DFT results

Formula, Symmetry, System, Theory, E_vac − E_CBM [eV]
indium(III) telluride, "R-3c, rhombohedral", "(0001) facet, film thickness 10.0 Å", r2SCAN+D3(BJ), 5.3